Computed values

Compound; Space group; Case; Functional; Remark; Result
AgMgVO₄; #62; silver vacancy (Vac_Ag), in equilibrium with the competing phases the host would decompose into; r2SCAN with HSE06 band edges; further charges may be stable; defect formation energy at mid-gap -0.09 eV
Hf₃TaC₄; #166; (0001) surface plane, outermost layer C, subsurface Ta and, on the other side, outermost layer Hf, subsurface C, Hf, C and Hf; r²SCAN; -; "averaged surface energy E_surf 4.93 J m⁻²; average tensile surface stress (τ_11 + τ_22)/2 -1.2 N/m"
NiSO4; Cmcm; (110) surface, ending in half a plane of Ni over O; r2SCAN+U; -; local magnetic moment of the topmost Ni atoms 1.65 μ_B
Rb2LiVCl6; C2/m; (010) surface, ending in 2 Cl over Rb2LiVCl2, from the bulk band edges; HSE; -; ionization potential 7.56 eV
CsK₂Ho(PO₄)₂; #164; substitutional nitrogen on the oxygen site (N_O), Wyckoff site 6i, x = 0.18, y = 0.82, z = 0.66; DD-RSH-CAM; 4f levels left out; "transition level ε(0/+) measured from the VBM 2.99 eV; transition level ε(0/+) measured down from the CBM 6.29 eV; transition level ε(−/0) measured from the VBM 4.62 eV; transition level ε(−/0) measured down from the CBM 4.66 eV"
Ge5Si11; P1; Ga on Ge's site, site 1a at 0.49 0.43 0.69; DD-RSH-CAM; -; "transition level ε(−/0) measured from the VBM 0.03 eV; transition level ε(−/0) measured down from the CBM 0.97 eV"
Lu2SiO5; P21/c; interstitial Si; r2SCAN with HSE06 band edges; -; "transition level ε(−/0) measured from the VBM 4.86 eV; transition level ε(−/0) measured down from the CBM 1.49 eV; transition level ε(2−/−) measured from the VBM 4.88 eV; transition level ε(2−/−) measured down from the CBM 1.46 eV"
Li₂CaGeO₄; #121; substitutional lanthanum on the calcium site (La_Ca), under the most favorable growth conditions for the defect; r2SCAN with HSE06 band edges; -; defect formation energy at mid-gap -0.29 eV